## BaSrPt₂Al₃ [No. 8]
r²SCAN results
average distance between Ba and its 15 nearest neighbours: 3.576 Å